Computed values

* bare Ta(110) slab, surface Ta atom (bonded to 10 Ta, and to C and O of the adsorbate; 0.1 Å above the adsorbate-free surface's top heavy atom) beside intact adsorbed HCOOH, areal coverage of 0.81 per square nanometer: r²SCAN+rVV10 shortest bond length Ta-Ta 2.82 Å, longest bond length Ta-Ta 3.41 Å, bond length Ta-C (to the adsorbate) 2.23 Å, bond length Ta-O (to the adsorbate) 2.41 Å